Simulation summary

According to HSE06 on r2SCAN+rVV10 geometries, r-TiO2 (rutile phase) ((111) film strained 50% of the way to the lattice of SnO2, space group Cc) (remark: not checked against measurements) has a theoretical band gap of 3.5 eV.
At the HSE06 on r2SCAN+rVV10 geometries level, Pca2₁ Hf0.5Zr0.5O2 with an uncompensated oxygen-vacancy concentration of 1.56% of the O sublattice ((001) film, biaxial strain ε = 0%, one quasi-random cation arrangement in a Hf16Zr16O63 cell) (remark: not checked against measurements) shows a theoretical band gap (counting any defect levels) of 2.4 eV.
According to HSE06, Zn and Zr co-doped wurtzite AlN (16.7% and 16.7% of cation sites, respectively) (σ = 0, single SQS configuration, Al32Zn8Zr8N48) (remark: this method missed its lab check) has a theoretical band gap (counting any defect levels) of 3.1 eV.
According to r2SCAN, ZrO2 in the polar orthorhombic Pca2_1 phase ((011)-oriented film, +1% biaxial strain) (remark: not checked against measurements) has a theoretical band gap of 4.4 eV.
At the HSE06 on r2SCAN+rVV10 geometries level, layered hexagonal Al0.67Sc0.33N (layers constrained to be planar) doped with 12.5% Mg on the cation sublattice and charge-compensated by 4.17% vacancies on the N sublattice (σ = 0, single SQS configuration, Al26Sc16Mg6N46) (remark: this method missed its lab check) shows a theoretical band gap (counting any defect levels) of 1.4 eV.
At the HSE06 level, polar orthorhombic Hf0.5Zr0.5O2 (space group 29) with cation-site Be at 9.38% and compensating O vacancies on 4.69% of the O sublattice (σ = 0, single SQS configuration, Zr15Hf14Be3O61) (remark: not checked against measurements) shows a theoretical band gap (counting any defect levels) of 5.5 eV.
According to HSE06 on r2SCAN+rVV10 geometries, wurtzite AlN with B on 12.5% of the cation sites (stress-free, one quasi-random Al42B6N48 cell) (remark: this method missed its lab check) has a theoretical band gap (counting any defect levels) of 5.8 eV.
According to HSE06 on r2SCAN+rVV10 geometries, Hf0.5Zr0.5O2 in the polar orthorhombic Pca2_1 phase ((001) film, biaxial strain ε = -3%, one quasi-random cation arrangement in a Hf16Zr16O64 cell) (remark: not checked against measurements) has a theoretical band gap of 5.7 eV.
At the r2SCAN+rVV10 level, perovskite SrTiO3 with 4 Ca for Sr in 8 formula units (one quasi-random cell, (111) film at 0% biaxial strain, space group P1) (remark: not checked against measurements) shows a theoretical band gap of 2.5 eV.
According to HSE06 on r2SCAN+rVV10 geometries, the antipolar Pbca phase of ZrO2 with 6.25% of the cations replaced by La, another 3.12% by Ce and 1.56% of the O atoms removed for charge compensation (σ = 0, single SQS configuration, Zr29La2CeO63) (remark: not checked against measurements) has a theoretical band gap (counting any defect levels) of 4.0 eV.
According to HSE06 on r2SCAN+rVV10 geometries, Pca2₁ HfO2 with 12.5% La on cation sites and 6.25% F on anion sites (0 GPa, one Hf28La4O60F4 quasirandom supercell, spatially uniform +P to −P switching, tetragonal pathway) (remark: the tetragonal structure is distorted) has a theoretical band gap (at the transition state) of 5.9 eV.
According to DD-PBE0 on r2SCAN+rVV10 geometries, beryllium- and antimony-doped TiO2 anatase (1 Be and 2 Sb in place of titanium in 8 formula units) (stress-free P1 structure, lowest-energy arrangement identified) (remark: not checked against measurements) has a theoretical band gap of 4.0 eV.
According to optB86b-vdW, a 4-layer stack of MoS2 in AbA BcB CbC BaB stacking (sites lettered from the bottom, anions in capitals) (remark: not checked against measurements) has a theoretical band gap of 1.0 eV.
According to r2SCAN, Y-doped wurtzite GaN with Y on 8.33% of cation sites (σ = 0, single SQS configuration, Ga44Y4N48) (remark: the same calculation in HSE06 missed its lab check) has a theoretical band gap (counting any defect levels) of 2.3 eV.
At the r2SCAN+rVV10 level, tetragonal (P42/nmc) Hf0.5Zr0.5O2 doped with Al on 6.25% of the cation sites, with compensating vacancies on 1.56% and uncompensated vacancies on 1.56% of the O sites (σ = 0, single SQS configuration, Hf15Zr15Al2O62) (remark: not checked against measurements) shows a theoretical band gap (counting any defect levels) of 1.5 eV.
According to PBEsol, layered hexagonal (held flat) GaN with Gd on 8.33% of the cation sites (clamped to the wurtzite phase's (0001) plane at -2% biaxial strain, one quasi-random Ga44Gd4N48 cell) (remark: the same calculation in HSE06 missed its lab check; 4f levels left out) has a theoretical band gap (counting any defect levels) of 1.6 eV.
According to r2SCAN+rVV10, an (010)-oriented 180° domain boundary in polar orthorhombic HfO2, space group Pca2_1 (locally Pbca wall with reversed tetragonal pattern and polar layers in register, biaxial strain -3% across the polar axis) (remark: not checked against measurements) has a theoretical band gap (of a single domain, on the supercell's k-mesh) of 4.9 eV, a theoretical band gap (with the walls, on the supercell's k-mesh) of 4.9 eV, a valence band edge relative to a single domain's of -0.02 eV and a conduction band edge relative to a single domain's of -0.06 eV.
At the LDA level, antipolar orthorhombic Pbca Hf0.5Zr0.5O2 with a germanium cation fraction of 6.25% (+2% biaxial strain relative to the polar phase's (111) plane, lowest-energy orientation for this phase, one Hf15Zr15Ge2O64 SQS cell) (remark: not checked against measurements) shows a theoretical band gap (counting any defect levels) of 3.3 eV.
According to HSE06 on r2SCAN+rVV10 geometries, In-doped wurtzite AlN with In on 8.33% of cation sites ((0001) thin film, -3% epitaxial strain, one Al44In4N48 SQS supercell, lowest unconstrained path found for ferroelectric switching of 48 f.u.) has a theoretical band gap (at the transition state) of 4.7 eV.
According to DD-PBE0 on r2SCAN+rVV10 geometries, TiO2:Al,Ta (rutile, 1 Al_Ti + 1 Ta_Ti in 8 f.u.) (lowest-energy arrangement considered, (101) film with in-plane lattice parameters fixed to those of MoO2, SG P1) (remark: not checked against measurements; for one orientation of the dopants) has a theoretical band gap of 3.6 eV.
At the TASK on r2SCAN+rVV10 geometries level, bulk Al0.75Y0.25N in the B4 (wurtzite) phase (ordered alloy with zigzag chains of the rarer cation, stress-free) (remark: not checked against measurements) shows a theoretical band gap of 4.3 eV.
At the HSE06 level, Hf0.25Zr0.75O2:Sr (3.12 cat%) in the monoclinic P21/c phase with compensating V_O on 1.56% of sites (σ = 0, single SQS configuration, Zr24Hf7SrO63) (remark: not checked against measurements) shows a theoretical band gap (counting any defect levels) of 5.3 eV.
At the LDA level, Gd-doped wurtzite GaN with Gd on 41.7% of cation sites (σ = 0, single SQS configuration, Ga28Gd20N48) (remark: the same calculation in HSE06 missed its lab check; 4f levels left out) shows a theoretical band gap (counting any defect levels) of 1.7 eV.
According to HSE06 on r2SCAN+rVV10 geometries, B-doped wurtzite AlN with B on 4.17% of cation sites ((0001) thin film, 0% epitaxial strain, one Al46B2N48 SQS supercell, lowest unconstrained path found for ferroelectric switching of 48 f.u.) has a theoretical band gap (at the transition state) of 5.2 eV.